Simulation summary

Calculations on CrLiO<sub>2</sub> (space group Fd-3m, no. 227) with r2SCAN+U yield a net moment of 0.00 μB per atom.
With r2SCAN meta-GGA, we obtain for AlLiO<sub>2</sub> (space group I4<sub>1</sub>/amd, no. 141) an electronic permittivity of 3.00, a lowest optical vibration of 187 cm⁻¹, a highest vibration at Γ, with the longitudinal shift of 860 cm⁻¹ and a polar coupling factor 1/ε∞ − 1/ε0 of 0.264.